First-principles data

| crystal | system | functional | remark | ε(-2/-3) − E_VBM (monolayer WSe₂) [eV] |
|---|---|---|---|---|
| Se vacancy with added F near the interface of amorphous HfO₂ on monolayer WSe₂ | located in the single layer of WSe₂, 1.6 Å off interface #1 | HSE06+D3(BJ) | one site in one model; includes a wider rearrangement of the stack; its depth differs with its charge; this method missed its lab check | 1.75 |